Computed values

Al(dmap)I adsorbed on Al/Cu-terminated θ-CuAl2(101), dmap: 1-dimethylamino-2-propoxide
functional: rev-vdW-DF2
internal Al-N bond length of the adsorbate: 2.08 angstrom
length of the longest C-N bond within the adsorbed species: 1.50 angstrom
internal Al-I bond length of the adsorbate: 2.58 angstrom